Relaxed structures from a DFT study of the etch step (*N)2Si(OH)2 + H2O(g) + H2O(g) → (*N)Si(OH)3 + *NH + H2O(g) (H2O breaking the Si-N back bond, with a second H2O as the proton's relay; once the site has reacted with 1 H2O) on β-Si3N4(10-10) with 4.5 NH2 and 4.5 NH per nm²

They can include metastable forms, forms that only their symmetry keeps from distorting, and reference structures, such as a clean host or a free molecule. Many lattices were held, and may come from another functional. Learned potentials proposed many of the starting structures, and made any amorphous part.

A slab (33 H, 53 N, 3 O and 36 Si atoms), relaxed in r2SCAN+rVV10 with the first 48 atoms held:
125
Lattice="11.5584 0 0 -1.5723 11.451 0 0 0 27.5" pbc="T T F"
H 10.96 0.42 6
H 8.77 2.33 6
H 6.58 4.23 6
H 4.39 6.14 6
H 2.2 8.05 6
H 0.01 9.96 6
H 4.84 0.96 7.16
H 2.65 2.87 7.16
H 0.46 4.78 7.16
H 9.83 6.69 7.16
H 7.64 8.6 7.16
H 5.45 10.5 7.16
Si 10.87 0.32 7.48
Si 8.68 2.23 7.48
Si 6.49 4.13 7.48
Si 4.31 6.04 7.48
Si 2.12 7.95 7.48
Si -0.07 9.86 7.48
N 5.23 0.48 7.96
N 9.25 0.66 7.98
N 3.04 2.39 7.96
N 7.06 2.57 7.98
N 0.86 4.29 7.96
N 4.87 4.48 7.98
N 10.23 6.2 7.96
N 2.68 6.39 7.98
N 8.04 8.11 7.96
N 0.49 8.3 7.98
N 5.85 10.02 7.96
N 9.86 10.21 7.98
N 0.35 1.51 8.18
N 9.72 3.42 8.18
N 7.54 5.33 8.18
N 5.35 7.24 8.18
N 3.16 9.15 8.18
N 0.97 11.05 8.18
Si 2 1.19 8.63
Si -0.19 3.1 8.63
Si 9.18 5 8.63
Si 6.99 6.91 8.63
Si 4.8 8.82 8.63
Si 2.61 10.73 8.63
Si 6.14 1.52 9
Si 3.95 3.42 9
Si 1.76 5.33 9
Si -0.43 7.24 9
Si 8.94 9.15 9
Si 6.75 11.06 9
N 7.261 0.612 9.929
N 5.078 2.512 9.932
N 2.882 4.407 9.935
N 0.683 6.311 9.936
N 10.05 8.231 9.952
N 7.855 10.132 9.952
N 2.117 1.316 10.348
N -0.084 3.195 10.364
N 9.28 5.087 10.363
N 7.081 6.986 10.364
N 4.863 8.868 10.383
N 2.755 10.82 10.391
Si 3.268 0.422 11.285
Si 1.046 2.283 11.323
Si 10.422 4.188 11.321
Si 8.223 6.086 11.316
Si 6.023 7.975 11.333
Si 3.889 9.917 11.386
Si 7.414 0.787 11.637
Si 5.233 2.684 11.646
Si 3.025 4.586 11.643
Si 0.822 6.48 11.655
Si 10.177 8.377 11.684
Si 7.986 10.289 11.675
N 2.484 6.187 12.047
N 9.029 0.434 12.122
N 6.869 2.368 12.078
N 4.661 4.247 12.11
H 0.88 8.788 12.14
N 0.228 8.004 12.168
N 9.624 9.962 12.161
N 4.176 1.495 12.312
N 1.999 3.354 12.3
N -0.188 5.245 12.293
N 9.145 7.156 12.287
N 6.933 9.082 12.285
N 4.809 11.05 12.283
N 0.149 1.266 12.408
N 9.551 3.171 12.427
N 7.367 5.073 12.435
N 0.753 10.967 12.382
N 5.183 6.945 12.452
N 3.227 8.96 12.722
Si 10.086 1.578 12.874
H 3.485 1.991 12.88
Si 7.916 3.486 12.871
Si 5.728 5.369 12.886
Si 3.54 7.256 12.897
Si -0.865 11.127 12.858
H 1.525 3.623 13.154
H -0.562 5.421 13.216
H 5.166 10.665 13.15
H 1.286 10.865 13.243
H 8.96 7.137 13.279
H 6.909 8.92 13.284
H 4.597 0.422 13.648
Si 2.996 9.656 14.317
O 2.751 11.262 14.385
N 3.317 6.755 14.537
N 10.045 1.215 14.561
N 7.833 3.135 14.56
N 5.643 5.027 14.577
N -0.722 10.758 14.555
H 2.347 6.768 14.829
H 6.916 3.347 14.945
H 4.709 5.201 14.939
H 0.84 9.437 14.916
H 9.144 1.418 14.984
H 9.947 10.685 15.035
H 10.776 1.639 15.12
H 8.535 3.601 15.125
H 6.306 5.542 15.146
O 1.708 9.018 15.091
H -0.153 11.425 15.071
H 3.856 7.248 15.24
O 4.386 9.349 15.168
H 4.517 9.973 15.888

A slab (33 H, 53 N, 3 O and 36 Si atoms), relaxed in r2SCAN+rVV10 with the first 48 atoms held:
125
Lattice="11.5584 0 0 -1.5723 11.451 0 0 0 27.5" pbc="T T F"
H 10.96 0.42 6
H 8.77 2.33 6
H 6.58 4.23 6
H 4.39 6.14 6
H 2.2 8.05 6
H 0.01 9.96 6
H 4.84 0.96 7.16
H 2.65 2.87 7.16
H 0.46 4.78 7.16
H 9.83 6.69 7.16
H 7.64 8.6 7.16
H 5.45 10.5 7.16
Si 10.87 0.32 7.48
Si 8.68 2.23 7.48
Si 6.49 4.13 7.48
Si 4.31 6.04 7.48
Si 2.12 7.95 7.48
Si -0.07 9.86 7.48
N 5.23 0.48 7.96
N 9.25 0.66 7.98
N 3.04 2.39 7.96
N 7.06 2.57 7.98
N 0.86 4.29 7.96
N 4.87 4.48 7.98
N 10.23 6.2 7.96
N 2.68 6.39 7.98
N 8.04 8.11 7.96
N 0.49 8.3 7.98
N 5.85 10.02 7.96
N 9.86 10.21 7.98
N 0.35 1.51 8.18
N 9.72 3.42 8.18
N 7.54 5.33 8.18
N 5.35 7.24 8.18
N 3.16 9.15 8.18
N 0.97 11.05 8.18
Si 2 1.19 8.63
Si -0.19 3.1 8.63
Si 9.18 5 8.63
Si 6.99 6.91 8.63
Si 4.8 8.82 8.63
Si 2.61 10.73 8.63
Si 6.14 1.52 9
Si 3.95 3.42 9
Si 1.76 5.33 9
Si -0.43 7.24 9
Si 8.94 9.15 9
Si 6.75 11.06 9
N 7.26 0.611 9.929
N 5.077 2.511 9.933
N 2.882 4.407 9.935
N 0.685 6.312 9.936
N 10.052 8.232 9.953
N 7.856 10.131 9.953
N 2.119 1.315 10.349
N -0.081 3.197 10.363
N 9.28 5.091 10.364
N 7.078 6.987 10.364
N 4.859 8.865 10.382
N 2.755 10.818 10.39
Si 3.268 0.42 11.284
Si 1.047 2.283 11.322
Si 10.422 4.188 11.319
Si 8.221 6.086 11.316
Si 6.021 7.975 11.333
Si 3.89 9.915 11.385
Si 7.417 0.787 11.636
Si 5.232 2.683 11.646
Si 3.025 4.584 11.644
Si 0.821 6.475 11.656
Si 10.178 8.375 11.685
Si 7.986 10.287 11.676
N 2.483 6.185 12.049
N 9.03 0.432 12.126
N 6.868 2.366 12.078
N 4.66 4.244 12.114
H 0.884 8.782 12.137
N 0.229 8.001 12.169
N 9.625 9.961 12.162
N 4.176 1.492 12.314
N 1.999 3.352 12.3
N -0.188 5.241 12.297
N 9.146 7.152 12.289
N 6.936 9.078 12.287
N 4.812 11.049 12.276
N 0.149 1.265 12.405
N 9.548 3.17 12.422
N 7.363 5.071 12.433
N 0.753 10.966 12.379
N 5.181 6.944 12.451
N 3.227 8.96 12.72
Si 10.088 1.579 12.873
H 3.482 1.99 12.878
Si 7.915 3.486 12.869
Si 5.727 5.369 12.887
Si 3.538 7.256 12.897
Si -0.865 11.127 12.857
H 1.527 3.618 13.156
H -0.605 5.455 13.194
H 5.126 10.7 13.174
H 1.285 10.85 13.238
H 8.88 7.203 13.262
H 6.821 8.989 13.288
H 4.587 0.429 13.636
Si 3.005 9.659 14.316
O 2.767 11.265 14.381
N 3.319 6.759 14.538
N 10.048 1.227 14.562
N 7.826 3.133 14.558
N 5.641 5.03 14.579
N -0.72 10.767 14.556
H 2.349 6.765 14.832
H 6.905 3.344 14.936
H 4.708 5.208 14.94
H 0.854 9.442 14.926
H 9.147 1.431 14.983
H 9.95 10.7 15.038
H 10.778 1.659 15.116
H 8.519 3.61 15.124
H 6.307 5.541 15.148
O 1.721 9.024 15.099
H -0.147 11.435 15.066
H 3.859 7.25 15.242
O 4.402 9.351 15.156
H 4.556 9.992 15.857

A slab (33 H, 53 N, 3 O and 36 Si atoms), relaxed in r2SCAN+rVV10 with the first 48 atoms held:
125
Lattice="11.5584 0 0 -1.5723 11.451 0 0 0 27.5" pbc="T T F"
H 10.96 0.42 6
H 8.77 2.33 6
H 6.58 4.23 6
H 4.39 6.14 6
H 2.2 8.05 6
H 0.01 9.96 6
H 4.84 0.96 7.16
H 2.65 2.87 7.16
H 0.46 4.78 7.16
H 9.83 6.69 7.16
H 7.64 8.6 7.16
H 5.45 10.5 7.16
Si 10.87 0.32 7.48
Si 8.68 2.23 7.48
Si 6.49 4.13 7.48
Si 4.31 6.04 7.48
Si 2.12 7.95 7.48
Si -0.07 9.86 7.48
N 5.23 0.48 7.96
N 9.25 0.66 7.98
N 3.04 2.39 7.96
N 7.06 2.57 7.98
N 0.86 4.29 7.96
N 4.87 4.48 7.98
N 10.23 6.2 7.96
N 2.68 6.39 7.98
N 8.04 8.11 7.96
N 0.49 8.3 7.98
N 5.85 10.02 7.96
N 9.86 10.21 7.98
N 0.35 1.51 8.18
N 9.72 3.42 8.18
N 7.54 5.33 8.18
N 5.35 7.24 8.18
N 3.16 9.15 8.18
N 0.97 11.05 8.18
Si 2 1.19 8.63
Si -0.19 3.1 8.63
Si 9.18 5 8.63
Si 6.99 6.91 8.63
Si 4.8 8.82 8.63
Si 2.61 10.73 8.63
Si 6.14 1.52 9
Si 3.95 3.42 9
Si 1.76 5.33 9
Si -0.43 7.24 9
Si 8.94 9.15 9
Si 6.75 11.06 9
N 7.262 0.617 9.926
N 5.075 2.513 9.93
N 2.874 4.4 9.936
N 0.676 6.312 9.933
N 10.05 8.237 9.949
N 7.86 10.14 9.946
N 2.107 1.281 10.345
N -0.077 3.172 10.362
N 9.297 5.081 10.366
N 7.104 6.993 10.372
N 4.888 8.88 10.394
N 2.753 10.801 10.394
Si 3.272 0.42 11.289
Si 1.056 2.268 11.324
Si 10.435 4.176 11.319
Si 8.239 6.081 11.322
Si 6.038 7.978 11.343
Si 3.887 9.913 11.395
Si 7.417 0.797 11.634
Si 5.235 2.698 11.639
Si 3.026 4.575 11.645
Si 0.825 6.48 11.649
Si 10.184 8.379 11.678
Si 8.004 10.3 11.664
N 2.487 6.186 12.019
N 9.038 0.438 12.103
N 6.875 2.374 12.077
N 4.667 4.256 12.121
H 0.88 8.797 12.133
N 9.639 9.968 12.148
N 4.215 1.486 12.24
N 0.233 8.008 12.163
N 1.983 3.366 12.276
N -0.218 5.274 12.282
N 9.122 7.184 12.309
N 6.95 9.088 12.332
N 4.857 11.02 12.315
N 0.171 1.258 12.432
N 9.573 3.161 12.434
N 7.383 5.061 12.433
N 0.783 10.978 12.418
N 5.198 6.94 12.457
N 3.257 8.938 12.737
Si 10.1 1.565 12.878
Si 7.936 3.479 12.876
Si 5.747 5.366 12.895
Si 3.543 7.23 12.889
H 5.468 10.443 12.896
Si -0.846 11.117 12.876
H 7.432 8.563 13.058
H 3.903 1.58 13.196
H -0.081 4.989 13.242
H 9.434 6.783 13.185
H 1.97 3.214 13.275
H 1.345 10.833 13.252
H 5.175 0.123 13.689
Si 3.094 9.587 14.373
O 2.976 11.213 14.357
N 3.271 6.658 14.5
N 10.043 1.179 14.556
N 7.849 3.119 14.559
N 5.671 5.03 14.585
N -0.72 10.713 14.565
H 2.286 6.581 14.721
H 5.237 9.137 14.83
H 0.909 9.43 14.935
H 9.135 1.34 14.98
H 6.936 3.319 14.957
H 4.745 5.212 14.959
H 9.945 10.595 15.03
H 10.762 1.589 15.138
H 8.56 3.556 15.134
H -0.182 11.377 15.115
H 6.358 5.51 15.156
O 1.78 9.047 15.156
H 3.721 7.151 15.263
O 4.392 9.146 15.289

A slab (33 H, 53 N, 3 O and 36 Si atoms), relaxed in r2SCAN+rVV10 with the first 48 atoms held:
125
Lattice="11.5584 0 0 -1.5723 11.451 0 0 0 27.5" pbc="T T F"
H 10.96 0.42 6
H 8.77 2.33 6
H 6.58 4.23 6
H 4.39 6.14 6
H 2.2 8.05 6
H 0.01 9.96 6
H 4.84 0.96 7.16
H 2.65 2.87 7.16
H 0.46 4.78 7.16
H 9.83 6.69 7.16
H 7.64 8.6 7.16
H 5.45 10.5 7.16
Si 10.87 0.32 7.48
Si 8.68 2.23 7.48
Si 6.49 4.13 7.48
Si 4.31 6.04 7.48
Si 2.12 7.95 7.48
Si -0.07 9.86 7.48
N 5.23 0.48 7.96
N 9.25 0.66 7.98
N 3.04 2.39 7.96
N 7.06 2.57 7.98
N 0.86 4.29 7.96
N 4.87 4.48 7.98
N 10.23 6.2 7.96
N 2.68 6.39 7.98
N 8.04 8.11 7.96
N 0.49 8.3 7.98
N 5.85 10.02 7.96
N 9.86 10.21 7.98
N 0.35 1.51 8.18
N 9.72 3.42 8.18
N 7.54 5.33 8.18
N 5.35 7.24 8.18
N 3.16 9.15 8.18
N 0.97 11.05 8.18
Si 2 1.19 8.63
Si -0.19 3.1 8.63
Si 9.18 5 8.63
Si 6.99 6.91 8.63
Si 4.8 8.82 8.63
Si 2.61 10.73 8.63
Si 6.14 1.52 9
Si 3.95 3.42 9
Si 1.76 5.33 9
Si -0.43 7.24 9
Si 8.94 9.15 9
Si 6.75 11.06 9
N 7.26 0.611 9.929
N 5.076 2.511 9.933
N 2.882 4.407 9.935
N 0.685 6.312 9.936
N 10.052 8.232 9.953
N 7.855 10.13 9.953
N 2.119 1.316 10.348
N -0.081 3.197 10.364
N 9.28 5.09 10.364
N 7.078 6.986 10.364
N 4.86 8.865 10.382
N 2.755 10.819 10.39
Si 3.268 0.419 11.283
Si 1.046 2.282 11.321
Si 10.421 4.188 11.32
Si 8.22 6.085 11.316
Si 6.02 7.973 11.333
Si 3.889 9.914 11.384
Si 7.415 0.786 11.636
Si 5.231 2.682 11.647
Si 3.024 4.583 11.644
Si 0.82 6.474 11.656
Si 10.177 8.374 11.685
Si 7.985 10.286 11.677
N 2.483 6.184 12.049
N 9.029 0.43 12.125
N 6.867 2.365 12.079
N 4.659 4.243 12.114
H 0.883 8.781 12.135
N 0.227 8 12.169
N 9.623 9.959 12.163
N 4.174 1.492 12.314
N 1.997 3.352 12.301
N -0.189 5.24 12.299
N 9.147 7.149 12.29
N 6.935 9.076 12.287
N 4.81 11.049 12.277
N 0.148 1.263 12.403
N 9.547 3.168 12.422
N 7.363 5.07 12.433
N 0.751 10.963 12.375
N 5.18 6.943 12.451
N 3.226 8.959 12.72
Si 10.087 1.577 12.872
H 3.479 1.991 12.876
Si 7.915 3.484 12.87
Si 5.726 5.367 12.887
Si 3.537 7.254 12.897
Si -0.866 11.125 12.856
H 1.519 3.625 13.151
H -0.621 5.471 13.185
H 5.13 10.697 13.172
H 1.284 10.842 13.233
H 8.863 7.214 13.258
H 6.827 8.98 13.289
H 4.582 0.428 13.638
Si 3.002 9.658 14.316
O 2.759 11.263 14.382
N 3.319 6.757 14.538
N 10.048 1.219 14.559
N 7.828 3.13 14.558
N 5.642 5.027 14.578
N -0.716 10.765 14.555
H 2.35 6.761 14.832
H 6.908 3.339 14.939
H 4.71 5.205 14.942
H 0.852 9.44 14.928
H 9.146 1.416 14.982
H 9.955 10.699 15.04
H 10.775 1.652 15.116
H 8.523 3.604 15.125
H 6.31 5.535 15.147
O 1.72 9.021 15.099
H -0.141 11.433 15.062
H 3.858 7.25 15.241
O 4.401 9.353 15.153
H 4.546 9.983 15.866

A slab (33 H, 53 N, 3 O and 36 Si atoms), relaxed in r2SCAN+rVV10 with the first 48 atoms held:
125
Lattice="11.5584 0 0 -1.5723 11.451 0 0 0 27.5" pbc="T T F"
H 10.96 0.42 6
H 8.77 2.33 6
H 6.58 4.23 6
H 4.39 6.14 6
H 2.2 8.05 6
H 0.01 9.96 6
H 4.84 0.96 7.16
H 2.65 2.87 7.16
H 0.46 4.78 7.16
H 9.83 6.69 7.16
H 7.64 8.6 7.16
H 5.45 10.5 7.16
Si 10.87 0.32 7.48
Si 8.68 2.23 7.48
Si 6.49 4.13 7.48
Si 4.31 6.04 7.48
Si 2.12 7.95 7.48
Si -0.07 9.86 7.48
N 5.23 0.48 7.96
N 9.25 0.66 7.98
N 3.04 2.39 7.96
N 7.06 2.57 7.98
N 0.86 4.29 7.96
N 4.87 4.48 7.98
N 10.23 6.2 7.96
N 2.68 6.39 7.98
N 8.04 8.11 7.96
N 0.49 8.3 7.98
N 5.85 10.02 7.96
N 9.86 10.21 7.98
N 0.35 1.51 8.18
N 9.72 3.42 8.18
N 7.54 5.33 8.18
N 5.35 7.24 8.18
N 3.16 9.15 8.18
N 0.97 11.05 8.18
Si 2 1.19 8.63
Si -0.19 3.1 8.63
Si 9.18 5 8.63
Si 6.99 6.91 8.63
Si 4.8 8.82 8.63
Si 2.61 10.73 8.63
Si 6.14 1.52 9
Si 3.95 3.42 9
Si 1.76 5.33 9
Si -0.43 7.24 9
Si 8.94 9.15 9
Si 6.75 11.06 9
N 7.264 0.622 9.921
N 5.071 2.512 9.935
N 2.876 4.405 9.935
N 0.68 6.316 9.936
N 10.05 8.236 9.948
N 7.856 10.136 9.943
N 2.107 1.26 10.35
N -0.066 3.176 10.362
N 9.301 5.084 10.365
N 7.106 6.993 10.372
N 4.894 8.88 10.39
N 2.744 10.787 10.395
Si 3.256 0.389 11.306
Si 1.051 2.253 11.324
Si 10.435 4.172 11.317
Si 8.242 6.082 11.321
Si 6.041 7.978 11.34
Si 3.894 9.915 11.382
Si 7.426 0.804 11.626
Si 5.222 2.677 11.648
Si 3.018 4.562 11.643
Si 0.818 6.477 11.655
Si 10.182 8.387 11.679
Si 8.01 10.304 11.661
N 2.482 6.174 12.037
N 9.04 0.442 12.092
N 6.865 2.368 12.092
N 4.651 4.238 12.138
H 0.869 8.8 12.138
N 9.641 9.975 12.134
N 4.205 1.462 12.244
N 0.229 8.005 12.17
N 1.973 3.358 12.284
N -0.223 5.269 12.289
N 9.121 7.184 12.312
N 6.952 9.086 12.337
N 4.883 11.011 12.298
N 0.164 1.245 12.413
N 9.565 3.154 12.418
N 7.374 5.059 12.424
N 5.189 6.933 12.443
N 0.777 10.938 12.443
N 3.278 8.951 12.735
H 5.527 10.412 12.823
Si 10.104 1.564 12.875
Si 7.935 3.478 12.875
Si 5.738 5.361 12.876
Si 3.535 7.244 12.879
Si -0.852 11.122 12.917
H 7.47 8.545 13.028
H 4.029 1.417 13.239
H 2.16 3.029 13.223
H -0.003 4.915 13.21
H 9.463 6.759 13.165
H 1.33 10.734 13.27
H 5.416 0.113 13.704
Si 3.264 9.635 14.367
O 3.208 11.254 14.394
N 10.067 1.186 14.544
N 3.147 6.792 14.512
N 7.88 3.133 14.56
N 5.668 5.029 14.571
H 2.627 5.936 14.634
N -0.761 10.901 14.613
H 5.419 9.095 14.656
H 9.199 1.35 15.036
H 6.989 3.352 14.99
H 4.745 5.027 14.981
H 0.018 10.358 14.972
H 10.877 1.409 15.105
H 8.631 3.529 15.111
H 1.778 8.276 15.141
H 9.95 10.72 15.129
H 6.288 5.573 15.16
O 4.597 9.07 15.159
O 1.916 9.234 15.195
H 3.745 7.013 15.295

A slab (33 H, 53 N, 3 O and 36 Si atoms), relaxed in r2SCAN+rVV10 with the first 48 atoms held:
125
Lattice="11.5584 0 0 -1.5723 11.451 0 0 0 27.5" pbc="T T F"
H 10.96 0.42 6
H 8.77 2.33 6
H 6.58 4.23 6
H 4.39 6.14 6
H 2.2 8.05 6
H 0.01 9.96 6
H 4.84 0.96 7.16
H 2.65 2.87 7.16
H 0.46 4.78 7.16
H 9.83 6.69 7.16
H 7.64 8.6 7.16
H 5.45 10.5 7.16
Si 10.87 0.32 7.48
Si 8.68 2.23 7.48
Si 6.49 4.13 7.48
Si 4.31 6.04 7.48
Si 2.12 7.95 7.48
Si -0.07 9.86 7.48
N 5.23 0.48 7.96
N 9.25 0.66 7.98
N 3.04 2.39 7.96
N 7.06 2.57 7.98
N 0.86 4.29 7.96
N 4.87 4.48 7.98
N 10.23 6.2 7.96
N 2.68 6.39 7.98
N 8.04 8.11 7.96
N 0.49 8.3 7.98
N 5.85 10.02 7.96
N 9.86 10.21 7.98
N 0.35 1.51 8.18
N 9.72 3.42 8.18
N 7.54 5.33 8.18
N 5.35 7.24 8.18
N 3.16 9.15 8.18
N 0.97 11.05 8.18
Si 2 1.19 8.63
Si -0.19 3.1 8.63
Si 9.18 5 8.63
Si 6.99 6.91 8.63
Si 4.8 8.82 8.63
Si 2.61 10.73 8.63
Si 6.14 1.52 9
Si 3.95 3.42 9
Si 1.76 5.33 9
Si -0.43 7.24 9
Si 8.94 9.15 9
Si 6.75 11.06 9
N 7.256 0.61 9.933
N 5.078 2.516 9.928
N 2.871 4.4 9.948
N 0.689 6.319 9.945
N 10.05 8.228 9.94
N 7.861 10.143 9.937
N 2.071 1.22 10.379
N -0.084 3.168 10.363
N 9.297 5.091 10.363
N 7.11 7.002 10.364
N 4.931 8.916 10.356
N 2.709 10.837 10.397
Si 1.029 2.25 11.331
Si 10.423 4.177 11.316
Si 8.239 6.094 11.316
Si 6.046 7.993 11.323
Si 3.888 9.931 11.304
Si 3.239 0.402 11.381
Si 7.41 0.781 11.646
Si 5.235 2.691 11.636
Si 8.02 10.303 11.645
Si 3.011 4.546 11.67
Si 0.825 6.462 11.674
Si 10.194 8.373 11.663
N 9.035 0.429 12.115
N 6.869 2.36 12.084
N 4.657 4.24 12.133
N 2.47 6.13 12.127
N 9.677 9.981 12.063
N 0.232 7.999 12.172
H 0.917 8.755 12.17
N 4.218 1.49 12.268
N 1.971 3.328 12.287
N -0.229 5.259 12.293
N 9.129 7.187 12.305
N 6.964 9.096 12.301
N 4.829 11 12.311
N 0.134 1.265 12.449
N 9.54 3.17 12.417
N 7.358 5.073 12.41
N 5.175 6.951 12.405
N 3.147 8.883 12.435
N 0.827 11.068 12.726
Si 10.067 1.587 12.893
Si 7.909 3.496 12.862
Si 5.725 5.388 12.871
Si 3.532 7.282 12.856
H 5.428 10.39 12.874
Si -0.9 11.128 12.902
H 7.323 8.646 13.136
H 3.851 1.734 13.181
H -0.02 4.915 13.221
H 9.458 6.77 13.168
H 2.017 3.1 13.273
H 2.989 9.369 13.317
H 3.789 11.282 13.631
Si 1.601 11.031 14.31
O 3.211 11.007 14.399
N 9.934 1.32 14.588
N 7.775 3.211 14.56
N 5.599 5.14 14.579
N 3.333 7.101 14.567
N -1.216 10.711 14.563
H 9.353 10.539 14.703
H 6.842 3.423 14.908
H 4.689 5.441 14.928
H 2.367 7.204 14.863
O 2.644 0.996 15.014
H 9.028 1.605 14.952
H 10.661 1.75 15.149
H 8.441 3.729 15.124
H 6.305 5.636 15.114
H 3.874 7.756 15.124
H 0.219 9.607 15.115
O 1.194 9.698 15.154
H -0.963 11.428 15.234
H 3.144 1.234 15.801

A slab (33 H, 53 N, 3 O and 36 Si atoms), relaxed in r2SCAN+rVV10 with the first 48 atoms held:
125
Lattice="11.5584 0 0 -1.5723 11.451 0 0 0 27.5" pbc="T T F"
H 10.96 0.42 6
H 8.77 2.33 6
H 6.58 4.23 6
H 4.39 6.14 6
H 2.2 8.05 6
H 0.01 9.96 6
H 4.84 0.96 7.16
H 2.65 2.87 7.16
H 0.46 4.78 7.16
H 9.83 6.69 7.16
H 7.64 8.6 7.16
H 5.45 10.5 7.16
Si 10.87 0.32 7.48
Si 8.68 2.23 7.48
Si 6.49 4.13 7.48
Si 4.31 6.04 7.48
Si 2.12 7.95 7.48
Si -0.07 9.86 7.48
N 5.23 0.48 7.96
N 9.25 0.66 7.98
N 3.04 2.39 7.96
N 7.06 2.57 7.98
N 0.86 4.29 7.96
N 4.87 4.48 7.98
N 10.23 6.2 7.96
N 2.68 6.39 7.98
N 8.04 8.11 7.96
N 0.49 8.3 7.98
N 5.85 10.02 7.96
N 9.86 10.21 7.98
N 0.35 1.51 8.18
N 9.72 3.42 8.18
N 7.54 5.33 8.18
N 5.35 7.24 8.18
N 3.16 9.15 8.18
N 0.97 11.05 8.18
Si 2 1.19 8.63
Si -0.19 3.1 8.63
Si 9.18 5 8.63
Si 6.99 6.91 8.63
Si 4.8 8.82 8.63
Si 2.61 10.73 8.63
Si 6.14 1.52 9
Si 3.95 3.42 9
Si 1.76 5.33 9
Si -0.43 7.24 9
Si 8.94 9.15 9
Si 6.75 11.06 9
N 7.257 0.609 9.94
N 5.068 2.512 9.94
N 2.879 4.416 9.938
N 0.681 6.321 9.934
N 10.051 8.237 9.952
N 7.855 10.134 9.953
N 2.149 1.325 10.335
N -0.057 3.192 10.36
N 9.308 5.087 10.362
N 7.104 6.982 10.364
N 4.877 8.861 10.386
N 2.766 10.782 10.375
Si 3.27 0.392 11.26
Si 1.067 2.273 11.308
Si 10.423 4.165 11.314
Si 8.225 6.062 11.316
Si 6.03 7.959 11.33
Si 3.891 9.903 11.384
Si 7.392 0.76 11.66
Si 5.2 2.645 11.666
Si 3.014 4.554 11.654
Si 0.8 6.426 11.652
Si 10.133 8.354 11.683
H 0.82 8.694 11.732
Si 7.972 10.267 11.683
N 9.014 0.404 12.144
N 6.838 2.331 12.121
N 4.641 4.218 12.139
N 2.456 6.157 12.061
N 0.216 7.981 12.149
N 9.594 9.926 12.184
N 0.685 10.821 12.168
N 0.16 1.224 12.349
N 4.161 1.441 12.275
N 1.96 3.358 12.315
N -0.225 5.231 12.326
N 9.12 7.134 12.316
N 6.924 9.058 12.302
N 4.802 11.01 12.316
N 9.546 3.124 12.38
N 7.361 5.026 12.395
N 5.176 6.912 12.418
N 3.189 8.928 12.702
H 1.187 10.113 12.679
Si 10.102 1.548 12.844
Si -0.857 11.11 12.823
Si 7.92 3.452 12.86
Si 5.732 5.34 12.875
Si 3.541 7.22 12.874
H 2.362 2.883 13.117
H 0.218 4.713 13.078
H 5.218 10.555 13.122
H 4.416 1.023 13.166
H 9.444 6.707 13.175
H 7.198 8.681 13.201
H 0.906 8.342 13.964
Si 2.766 9.533 14.294
N 10.121 1.247 14.544
N 3.36 6.71 14.514
N -0.609 11.01 14.533
O 2.458 11.128 14.512
N 7.884 3.135 14.556
N 5.705 5.029 14.573
H 1.506 11.344 14.567
O 1.364 8.777 14.717
H 2.412 6.54 14.817
H -0.224 10.128 14.861
H 9.216 1.404 14.978
H 6.978 3.354 14.962
H 4.791 5.22 14.97
H 10.818 1.781 15.053
H 8.602 3.61 15.092
H 6.406 5.535 15.103
H -1.437 11.241 15.073
H 3.855 7.214 15.24
O 4.027 9.298 15.328
H 4.152 10.054 15.909
